Computed values

[PBEsol] Ir2Rh9Co in No. 123, neutral B_i defect, 48-atom cell (remark: not the ground state): N(E) within ~0.4 eV of EF = 1.275 states/eV per atom, spin polarisation of the electronic states near the Fermi level = 0.02 %, largest atomic spin magnetic moment = 1.602 μ_B
[r²SCAN0] Ba2OFAt in C2/m, La substituting for Ba (5-fold site), 1 in 12: calculated largest eigenvalue gap in the neighborhood of the Fermi level = 3.740 eV, calculated highest occupied to lowest unoccupied eigenvalue gap = 0.759 eV, total spin moment ms of the cell = 1 μ_B
[SOGGA11] CuGa3P2S2 in No. 115: calculated Eg = 0.58 eV
[optPBE-vdW] Nb3W2Mo2 in No. 166, (10-11) face, 11.5 Å film: WF = 4.27 eV